Simulation summary

* m-hafnium oxide, interstitial N neighboring interstitial N, charge +1, spin 1/2, about C1 symmetry, nucleus: O with 1 N at 1.38 Å and 3 Hf at 2.12 to 2.52 Å, 1.38 Å from the atom with the most spin: PBEsol on HSE06 geometries (remark: this charge is never the stable one) isotropic ¹⁷O HFCC -8.55 MHz, anisotropic ¹⁷O hyperfine coupling constant b (A∥ = a + 2b) -20.2 MHz, electric quadrupole interaction constant eQV_zz/h of O-17 -11.7 MHz, Voronoi atomic spin population ρ 0.113 electrons
* Mo (molybdenum) in Im-3m: PBEsol + transition-state theory with r2SCAN vibrations (remark: the same calculation in r2SCAN missed its lab check on diffusion in compounds, but not in pure metals) activation energy for net-transport (not tracer) diffusion of Mo at 300 °C 4.27 eV, lg D of Mo at 100 °C, mass-transport diffusivity rather than tracer diffusivity, D in cm² s⁻¹ -59.1, lg D of Mo at 300 °C, mass-transport diffusivity rather than tracer diffusivity, D in cm² s⁻¹ -38.9, lg D of Mo at 400 °C, mass-transport diffusivity rather than tracer diffusivity, D in cm² s⁻¹ -33.4
* β-Si3N4(0001) with 6.0 OH and 6.0 NH per nm², bis(ethylcyclopentadienyl)ruthenium adsorbed on a full inhibitor layer of (dimethylamino)trimethylsilane (bound by SiMe3(NMe2) + H* → SiC3H9* + C2H7N; 2.0 per nm²), 1.50 nm² cell, gas at 10 Pa: transition-state theory on r2SCAN+rVV10 (remark: not checked against measurements; the slab has a lower form; with estimated vibrations) log10 of the equilibrium fractional coverage of the molecular (non-dissociated) precursor state at 250 °C, ignoring its reactions -9.0
* Cl substituting for Al at the Σ9 (221)[1-10] symmetric tilt grain boundary in CsCl-type NiAl, solute at its minimum-energy site, area per solute 0.74 nm²: r2SCAN nearest Ni neighbour distance from the Cl solute 2.18 Å, nearest Al neighbour distance from the Cl solute 2.58 Å, Bader charge of the Cl solute -0.75 e, V_Voronoi of the Cl solute 15.7 Å³
* hydroxylated wurtzite ZnO(0001), with 5.6 bridging OH per nm², surface Zn atom (bonded to 3 O, and to N of the adsorbate; 1.1 Å below the adsorbate-free surface's top heavy atom) beside the adsorbed product of the step OH* + aniline → NHPh* + H2O, coverage 0.92 per nm²: HSE06 ΔSCF on r2SCAN+rVV10 geometries (remark: the slab has an unscreened polarization field; the slab's own field lowers the top's lines by roughly 0.2 eV against the substrate's; the product may have lower forms) XPS chemical shift of Zn 2p3/2 from the substrate component 0.23 eV
* Rh–I bond scission on electron attachment to gas-phase RhI giving Rh⁻ and neutral I: PBE0-D3(BJ)//ωB97X-D3(BJ) (remark: not checked against measurements; includes a large, rough spin-orbit shift; an atom's spin-orbit lowering may be too small) thermochemical threshold at 0 K 1.75 eV
* wurtzite gallium nitride in P6_3mc, Fe substituting for Ga neighboring a N-site vacancy, charge +1, spin 5/2, about Cs symmetry, nucleus: Ga with 4 N at 1.94 to 1.96 Å, 3.19 Å from the atom with the most spin, mean of 2 alike: r2SCAN on HSE06 geometries (remark: the isotropic part lacks core polarization; in a test radical the isotropic part was over 25% off the all-electron value) isotropic hf interaction constant a of ⁶⁹Ga 8.83 MHz, b(⁶⁹Ga) (axial hf term, A∥ = a + 2b) 1.31 MHz
* Si-Si bond cleavage in SiH2(SiH3)-SiH3 (a cluster model of silicon) by F⁻ in aqueous solution, 3 added explicit waters, c(etchant) = 1 mol/L, along the associative path: DLPNO-CCSD(T)/CBS//B3LYP-D4 plus ωB97M-V/SMD solvation (remark: this method missed its lab check; no saddle was found, so a constrained structure stands in for it) relative Gibbs energy of TS2 (Si-Si cleavage, 25 °C, separated reactants = 0) 107.3 kJ/mol